DFT results

Crystal & Space group & Case & Functional & Remark & Result \\
\hline
substitutional iridium on an tantalum site in a-Ru$_{37}$Ta$_{37}$N$_{26}$ & - & averaged over sites & RPBE on r²SCAN geometries & not checked against measurements; a learned potential made the glass; only 2 sites gave a value; sites were chosen for an easy hop of the host's atom & E$_m$ into a neighbouring V_Ta 0.67 eV \\
Ta & No. 229 & diffusion of Ta-site Si via Ta vacancies, path: the lowest for long-range travel & r²SCAN & a rival form or path lies close; the same calculation in PBEsol missed its lab check & migration volume (positive if pressure raises the barrier) 0.4 Å^3; strain derivative of the migration barrier for biaxial strain in the (110) plane (tensile positive), minimum over orientations -46 meV/%; strain derivative of the migration barrier for biaxial strain in the (110) plane (tensile positive), maximum over orientations 42 meV/%; lower limit over orientations of the slope of hopping barrier versus tensile strain, uniaxial loading along [100] -6 meV/%; largest (most positive) strain coefficient of the migration energy among orientations, under uniaxial tension along [100] 8 meV/% \\
hcp Ru(10-11) with a flat, clean surface & - & termination whose next layer down is at a depth of 0.34 Å, surface supercell area 105 Å² & PBEsol + Boltzmann transport & the same calculation in r2SCAN missed its lab check & degree of diffuse electron scattering, 1 - p (0 when purely specular) 0.519; current-direction-averaged slope of film resistivity versus inverse thickness per surface, thick-film limit 4.70 μΩ cm nm; (ρ$_{film}$ − ρ$_0$)·t/2 for a thick film with two identical surfaces, j ∥ [1$\bar{2}$10] 3.98 μΩ cm nm; (ρ$_{film}$ − ρ$_0$)·t/2 for a thick film with two identical surfaces, j ∥ [10$\bar{1}$$\bar{2}$] 5.41 μΩ cm nm; diffuse scattering fraction 1 - p before relaxation (0 for specular scattering) 0.524; (ρ − ρ$_{bulk}$)·d per surface of a thick film in the fully diffuse limit 9.05 μΩ cm nm \\
amorphous InGaZnO4 of low density (5.24 g/cm³) & - & O atom (neighbours Zn at 1.98 Å (which has 4 O), Ga at 2.13 Å (4 O), In at 2.17 Å (5 O), In at 2.25 Å (5 O); 2.69 Å from the defect) at an O vacancy (charge +1; the missing O was bonded to 2 Ga and 1 Zn; nearest metals Ga at 1.8 Å, Zn at 2.1 Å, Ga at 2.5 Å, In at 3.4 Å and In at 3.7 Å) & r²SCAN & a learned potential made the glass; this form is never the stable one in HSE06 & integrated s spin density within the atom's PAW sphere 0.008 electrons; α minus β p-electron population in the atom's PAW sphere 0.053 electrons \\
Nb at the Σ19 (116)[1$\bar{1}$0] STGB in bcc Mo & - & X_Mo substitutional at the GB, distance to GB plane 2.2 Å, one X atom per 0.61 nm² & r²SCAN & this method missed its lab check & ΔE$_{seg}$ (bulk Mo substitutional reference, negative = exothermic segregation) 0.10 eV \\
N_S in free-standing monolayer 2H-WS$_2$ under 2% biaxial compressive strain & - & - & rev-vdW-DF2 & not checked against measurements & E$_{form}$ (neutral) relative to the isolated N$_2$ molecule and α-S 1.51 eV \\
Al(CH$_2$CHCH$_2$)(N(CH$_3$)$_2$)2* on Al/Rh-terminated RhAl(110) & - & - & rev-vdW-DF2 & - & ΔZPE of adsorption 0.06 eV; net atoms-in-molecules (AIM) charge of the adsorbate -0.22 e; Δφ on adsorption at 1.77 nm² per adsorbate -0.88 eV; maximum harmonic vibrational wavenumber of the adsorbate 3050 cm⁻¹ \\
alpha-Al$_2$O$_3$ & - & Al-site vacancy (VAl), lowest-energy structure taken separately for each charge & HSE06 & the supercell may bias an open shell's anisotropy; not checked against measurements & CTL (-2/-3) referenced to the valence band edge, cell volume changed hydrostatically by -1.5% 1.915 eV; CTL (-2/-3) referenced to the valence band edge, cell volume changed hydrostatically by +1.5% 1.856 eV; Fermi level above E$_V$ at which the stable charge state changes between -2 and -3, with -2% biaxial strain in the (001) plane 1.885 eV; Fermi level above E$_V$ at which the stable charge state changes between -2 and -3, with +2% biaxial strain in the (001) plane 1.687 eV; Fermi level above E$_V$ at which the stable charge state changes between -2 and -3, for the lowest-energy defect orientation at -1% strain under uniaxial stress along [100] 1.898 eV; Fermi level above E$_V$ at which the stable charge state changes between -2 and -3, for the lowest-energy defect orientation at +1% strain under uniaxial stress along [100] 1.861 eV \\
Ga$_2$O$_3$ (amorphous) & - & Ga atom (with a share of the trapped electrons; neighbours O at 1.91, 1.93 and 2.10 Å; nearest metal Ga at 2.48 Å; 3.69 Å from the defect) at interstitial H (charge -1; as a hydroxyl; nearest metals Ga at 2.4 Å, Ga at 2.7 Å, Ga at 3.6 Å, Ga at 3.7 Å and Ga at 3.7 Å) & r²SCAN & not checked against measurements; a learned potential made the glass; metals trap two of the electrons, and in HSE06 such forms are almost never as stable as charge +1; without the cell's charged background, about 0.2 eV higher per unit of positive charge; with the core hole its sign may differ & Ga 1s binding energy shift without final-state effects, relative to the Ga average in the defect-free film -0.22 eV; initial-state Ga 1s core-level binding energy shift relative to the same atom in the defect-free structure -0.35 eV \\
gaseous SnF2(OH)2 & - & name: difluorodihydroxotin & binary-encounter-Bethe (BEB) theory on Hartree-Fock orbitals with an ωB97M-V threshold & not checked against measurements & Maxwellian-averaged ionization rate coefficient at an electron temperature of 2 eV 3.7e-17 m³/s; Maxwellian-averaged ionization rate coefficient at an electron temperature of 3 eV 5e-16 m³/s; Maxwellian-averaged ionization rate coefficient at an electron temperature of 5 eV 5e-15 m³/s; Maxwellian-averaged ionization rate coefficient at an electron temperature of 10 eV 3.7e-14 m³/s \\
low quartz (SiO$_2$) & - & substitutional Pd impurity at the Si site (PdSi), net spin moment: 0 μB for charge -2, 1 μB for charge -3 & r²SCAN & a lower electronic state was found; an unsure charge correction; one vibration describes it poorly; one charge would lose its carrier to a band; a lower state was found; such barriers missed their lab check, and real ones can be far lower & electron capture barrier E$_b$ (classical, CCD, initial charge state q = -2) 1.24 eV \\
HfO2/SiO2 on Si0.75Ge0.25(001) strained to Si & - & O atom (bonded to 1 Si at 1.71 Å and 3 Hf at 2.27 to 2.33 Å; 2.0 Å into the amorphous HfO2 from the SiO2/HfO2 interface nearest the channel's upper face) in a stack & PBEsol ΔSCF on HSE06 geometries & atoms' shifts narrowly missed their lab check; one small model of the interface; the alloy is an ordered stand-in; a final state kept from drawing electrons into an empty level; includes this model's interface dipole & O 1s BE shift (vs. mean line inside the a-SiO$_2$ on top of the channel) -0.27 eV; initial-state contribution to the O 1s core-level shift relative to the mean line position inside the amorphous SiO$_2$ on the upper face of the channel 0.60 eV; core-hole relaxation part of the O 1s chemical shift with respect to the interior average of the amorphous SiO$_2$ on the channel's upper surface -0.87 eV \\
amorphous oxide of In and Zn in the atomic ratio 1:5 & - & Zn atom (bonded to 5 O; to 4 O without the defect; 3.92 Å from the defect) at interstitial H (charge -1; as H on metal; nearest metals Zn at 1.6 Å, Zn at 1.9 Å, Zn at 2.4 Å, Zn at 2.4 Å and Zn at 2.9 Å) & r²SCAN & such values missed their lab check; a learned potential made the glass; usually not the lowest form at this charge & ⁶⁷Zn NQCC (C_Q) -18.3 MHz; electric-field-gradient (EFG) asymmetry η 0.39 \\
SiCl$_2$CH$_3$ adsorbed on the Si-terminated TaSi$_2$(10$\bar{1}$2) surface & - & - & rev-vdW-DF2 & - & net atoms-in-molecules (AIM) charge of the adsorbate -0.36 e; Δφ on adsorption at 1.53 nm² per adsorbate 0.29 eV; maximum harmonic vibrational wavenumber of the adsorbate 3029 cm⁻¹ \\
free-standing wz-ZnO(0001) (bulk space group P6_3mc, thickness of 2 cation layers) & - & 2×2 cell, adsorbates: OH⁻ (positive face) and H⁺ (negative face), coverage 2 per 36 Å² on each face & r²SCAN+rVV10 & not checked against measurements; sensitive to the arrangement of H; the k-mesh can miss a band edge & ionization energy at the positive polar face 4.14 eV; E$_{vac}$ − E$_{VBM}$ at the negative polar surface 5.12 eV; electron affinity E$_{vac}$ − E$_C$ on the side with positive bound polarization charge 2.29 eV; electron affinity (negative polarization face) 3.28 eV; theoretical energy gap (counting any surface states) 1.85 eV \\
diamond cubic Si & No. 227 & C–vacancy complex (CSi–VSi), charge -1, spin 1/2, about Cs symmetry, nucleus: Si with 4 Si at 2.36 Å, 3.8 Å from the atom with the most spin & PBEsol on HSE06 geometries & - & Voronoi atomic spin population ρ 0.035 electrons \\
otherwise clean Si(001)-2×1, with one Ge atom in the nearest like top site that isn't bonded to the site & - & reaction H* + H* → H2(g) (recombinative desorption) at neighbouring atoms of two dimers in one row (Si-H and Si-H), 2.36 nm² cell & RPBE//r²SCAN+rVV10 & r2SCAN+rVV10 missed its lab check on barriers; a bare dimer is flat rather than buckled in some state & forward reaction barrier, E$_a$,fwd 2.05 eV; reverse reaction barrier relative to the adsorbed product state 0.14 eV \\
GeSi$_3$ & No. 115 & substitutional W impurity at the Si site (WSi), ordered alloy, host site 1c (4 × Si, ⟨d⟩ = 2.36 Å), μ$_i$ = μ$_i$(pure element) & HSE06 & a hybrid suits this metal reservoir poorly; not checked against measurements & formation energy ΔE$_f$ with the Fermi level at the center of the bandgap 3.73 eV; lowest-formation-energy charge state at midgap 0.00 e; E$_f$(q = 0, E$_F$ = E$_{VBM}$) 3.73 eV; E$_f$(q = -1, E$_F$ = E$_{VBM}$) 4.58 eV \\
Si-on-Ir antisite defect 3.5 Å under the Si-terminated (011) face of IrSi & - & indexed with b < a < c & rev-vdW-DF2 & this method missed its lab check on pure metals; a whole plane shifted sideways, so it may depend on the slab's size & E$_f$(Si_Ir) with respect to solid Si and Ir 1.32 eV \\
amorphous oxide of Ga and Zn in the atomic ratio 1:1 & - & Zn atom (bonded to 4 O at 1.89 to 2.05 Å) (the higher in coupling of 2 such), defect-free, melt-quenched sample 1 & r²SCAN & such values missed their lab check; a learned potential made the glass & ⁶⁷Zn NQCC (C_Q) 23.7 MHz; electric-field-gradient (EFG) asymmetry η 0.84 \\
gaseous AsCl2(NEtMe) & - & name: dichloro(ethylmethylamino)arsine & binary-encounter-Bethe (BEB) theory on Hartree-Fock orbitals with an ωB97M-V threshold & not checked against measurements & maximum total ionisation cross section by electron impact 19.5 Å²; energy of the electron-impact ionisation cross-section maximum 72 eV \\
NiAl & No. 221 & C trapped at a vacancy of Ni, carbon with 1 Ni and 4 Al in its coordination shell & PBEsol on rescaled r²SCAN geometries & not checked against measurements & binding energy of interstitial carbon to the vacancy excluding ZPE (positive for attraction) 0.39 eV; C–vacancy binding energy (relative to interstitial C, positive for attraction, with r2SCAN ZPE correction) 0.41 eV \\
wurtzite AlN & P63mc & Pb on Al's site, charge -1, no free-carrier scattering, 1e20 defects/cm³, averaged over directions & PBEsol (partly with r²SCAN force constants) + T-matrix and Boltzmann transport & the same calculation in r2SCAN missed its lab check on dopants that give free carriers; the defect's scattering is probably a little low & lattice thermal conductivity κ$_L$ at 300 K including only the force-constant perturbation of the defect 126 W m⁻¹ K⁻¹ \\
the gas-phase dissociative ionization e⁻ + PH3 → PH2 + H⁺ + 2 e⁻ & - & - & r²SCAN-D4//ωB97X-D3(BJ) & not checked against measurements & minimum energy thermochemically required for the reaction at 0 K 16.96 eV \\